Crystal	Case	Functional	Remark	Highest vibrational wavenumber in the harmonic approximation [1/cm]
water-solvated [Fe(OH)3(H2O)3] complex	distorted octahedral, sextet	B3LYP-D4/C-PCM with no outer waters	-	3831
aqueous [Rh(OH)(H2O)5]²⁺	octahedral, singlet	B3LYP-D4/C-PCM with no outer waters	-	3791
[In(C2H2O2S)(H2O)4]⁺(aq)	distorted octahedral, singlet, ligand bound by 1 carboxyl O and 1 thiol S; ligand, in any protonation state: thioglycolate	B3LYP-D4/C-PCM with no outer waters	-	3808
aqueous [Ni(C6H8N3O2)(H2O)3]⁺	octahedral, triplet, ligand bound by 1 amine N, 1 carboxyl O and 1 ring N, protonated at ring N; ligand, in any protonation state: L-histidinate	B3LYP-D4/C-PCM with no outer waters	-	3828
[In(C3H2O4)(H2O)4]⁺(aq)	octahedral, singlet, ligand bound by 2 carboxyl O; ligand, in any protonation state: malonate	B3LYP-D4/C-PCM with no outer waters	-	3799
aqueous [Sr(C2H4NO2)(H2O)7]⁺	dodecahedral, singlet, ligand bound by 1 carboxyl O; ligand, in any protonation state: glycinate	B3LYP-D4/C-PCM with no outer waters	-	3855
[La(HO2)2(H2O)5]⁺(aq)	distorted tricapped trigonal prismatic, singlet, ligand bound by 2 O and 2 OH, protonated at coordinated O ×2; ligand, in any protonation state: peroxide	B3LYP-D4/C-PCM with no outer waters	-	3841
water-solvated [Pb(HPO4)(H2O)3] complex	distorted pyramidal, with the ion at the apex, singlet, ligand bound by 1 phosphoryl O, protonated at phosphoryl O; ligand, in any protonation state: phosphate	B3LYP-D4/C-PCM with no outer waters	-	3803
aqueous [In(C2H4N4)(H2O)5]³⁺	octahedral, singlet, ligand bound by 1 ring N, protonated at ring N; ligand, in any protonation state: 3-amino-1,2,4-triazole	B3LYP-D4/C-PCM with no outer waters	-	3795
aqueous [Fe(C2H3N3)2(H2O)4]³⁺	octahedral, sextet, ligand bound by 2 ring N, protonated at ring N ×2; ligand, in any protonation state: 1,2,4-triazole	B3LYP-D4/C-PCM with no outer waters	-	3791
[Co(C6H4N3)(H2O)5]2+ cation in aqueous media	octahedral, quintet, ligand bound by 1 ring N; ligand, in any protonation state: benzotriazole	B3LYP-D4/C-PCM with no outer waters	a ligand is largely a radical, so the oxidation state is only formal	3827
[Zn(OH)(H2O)5]⁺(aq)	octahedral coordination, spin singlet	B3LYP-D4/C-PCM with no outer waters	-	3832
water-solvated [AuCl3(H2O)] complex	sq. planar, 2S + 1 = 1	B3LYP-D4/C-PCM with no outer waters	-	3734
aqueous [Ru(C3H6NO3)(H2O)4]²⁺	octahedral, doublet, ligand bound by 1 amine N and 1 carboxyl O, protonated at alcohol O; ligand, in any protonation state: L-serinate	B3LYP-D4/C-PCM with no outer waters	-	3794
[SnF3(H2O)3]⁺(aq)	octahedral coordination, spin singlet	B3LYP-D4/C-PCM with no outer waters	-	3756
[MoO(OH)(H2O)4]2+ cation in aqueous media	distorted octahedral geometry, doublet spin state	B3LYP-D4/C-PCM with no outer waters	-	3802
water-solvated [Ru(C3H2O4)(H2O)4] complex	octahedral, singlet, ligand bound by 2 carboxyl O; ligand, in any protonation state: malonate	B3LYP-D4/C-PCM with no outer waters	-	3809
water-solvated [Si(C2H4NO2)(OH)3] complex	trigonal bipyramidal, singlet, ligand bound by 1 O on N and 1 carbonyl O, protonated at amide N; ligand, in any protonation state: acetohydroxamate	B3LYP-D4/C-PCM with no outer waters	-	3826
[Ce(HO2)(H2O)7]³⁺ complex in water	distorted capped square antiprismatic, singlet, ligand bound by 1 O and 1 OH, protonated at coordinated O; ligand, in any protonation state: peroxide	B3LYP-D4/C-PCM with no outer waters	-	3823
aqueous [Mg(NH3)(H2O)5]²⁺	octahedral, singlet	B3LYP-D4/C-PCM with no outer waters	-	3840
[Ru(C2H5O7P2)(OH)(H2O)3]⁻ dissolved in water	octahedral, doublet, ligand bound by 2 phosphoryl O, protonated at alcohol O and phosphoryl O; ligand, in any protonation state: 1-hydroxyethane-1,1-diphosphonate	B3LYP-D4/C-PCM with no outer waters	-	3799
[Cr(C3H4N2)(H2O)5]³⁺ complex in water	octahedral, quartet, ligand bound by 1 ring N, protonated at ring N; ligand, in any protonation state: imidazole	B3LYP-D4/C-PCM with no outer waters	-	3789
aqueous [Cu(C4H13N3)(H2O)2]²⁺	square pyramidal, doublet, ligand bound by 3 amine N; ligand, in any protonation state: diethylenetriamine	B3LYP-D4/C-PCM with no outer waters	-	3837
[CrO(O2)2(OH)]⁻ dissolved in water	roughly pentagonal pyramidal, singlet, ligand bound by 4 O; ligand, in any protonation state: peroxide	B3LYP-D4/C-PCM with no outer waters	-	3766
[TiOCl(H2O)4]⁺(aq)	geometry: distorted octahedral, multiplicity: 1	B3LYP-D4/C-PCM with no outer waters	-	3832
[Ge(HO2)2(OH)3]⁻ dissolved in water	trigonal bipyramidal, singlet, ligand bound by 2 O, protonated at O ×2; ligand, in any protonation state: peroxide	B3LYP-D4/C-PCM with no outer waters	-	3790
[Ru(C2H6NO)(H2O)4]2+ cation in aqueous media	octahedral, doublet, ligand bound by 1 alcohol O and 1 amine N; ligand, in any protonation state: ethanolamine	B3LYP-D4/C-PCM with no outer waters	-	3806
aqueous [Co(C6H5O2)(H2O)4]⁺	octahedral, quartet, ligand bound by 1 phenolic O and 1 phenolic OH, protonated at coordinated phenolic O; ligand, in any protonation state: catecholate	B3LYP-D4/C-PCM with no outer waters	-	3830
[Sc(NH3)(H2O)7]³⁺ complex in water	square antiprismatic, singlet	B3LYP-D4/C-PCM with no outer waters	-	3829
aqueous H2O2	singlet, protonated at O ×2; ligand, in any protonation state: peroxide	B3LYP-D4/C-PCM with no outer waters	-	3717
molecule of C2H7NO in an aqueous environment	singlet, protonated at alcohol O; ligand, in any protonation state: ethanolamine	B3LYP-D4/C-PCM with no outer waters	-	3777
aqueous [Cu(NH3)(OH)(H2O)3]⁺	square pyramidal, doublet	B3LYP-D4/C-PCM with no outer waters	-	3840